DFT results

Ni2ScGe2 [I4/mmm] | AM05 | volume: 14.7 Å³/atom